Calculated properties

Within LDA, W2SSe2Te in P3m1 (P3m1 order with 13% unlike pairs) (remark: doubtful: it includes the strain energy of another functional's geometry) is found to have an energy relative to the P3m1 order with 22% unlike pairs of -5.991 meV/atom.